{"compound": "ordered Hf0.5Ti0.5Si", "space_group": "No. 11", "system": "(010) face, 3.7 Å thick film", "method": "PET-MAD-S 1.6 (machine-learned potential)", "surface energy [J/m2]": 1.96}
{"compound": "titanium(III) nitride", "system": "(001) face, 8.5 Å thick film", "method": "DFT-LDA", "surface energy [J/m2]": 1.82}
{"compound": "FeCoPd2", "space_group": "Pmmm", "system": "(110) surface, 8.7 Å film", "method": "PET-OMat-S (machine-learned potential)", "surface energy [J/m2]": 1.56}
{"compound": "Sr2InSbN4", "space_group": "C2/m", "system": "(100) surface, 11.6 Å film", "method": "WC", "remark": "doubtful: it includes the strain energy of another functional's geometry", "surface energy [J/m2]": 1.93}
{"compound": "orthorhombic TiNiSi", "system": "(001) face, 3.5 Å thick film", "method": "DFT (PBE)", "surface energy [J/m2]": 2.29}
{"compound": "ordered Hg0.5Zn0.5S", "space_group": "No. 160", "system": "(11-20) face, 5.9 Å thick film", "method": "MACE-MPA-0+D3(BJ) (machine-learned potential)", "surface energy [J/m2]": 0.48}
{"compound": "CoPd", "space_group": "No. 12", "system": "(100) face, 17.4 Å thick film", "method": "r2SCAN meta-GGA", "remark": "doubtful: it includes the strain energy of another functional's geometry", "surface energy [J/m2]": 1.64}
{"compound": "TaWMo2", "space_group": "No. 35", "system": "(010) face, 9.1 Å thick film", "method": "DFT-LDA", "remark": "doubtful: it includes the strain energy of another functional's geometry", "surface energy [J/m2]": 3.41}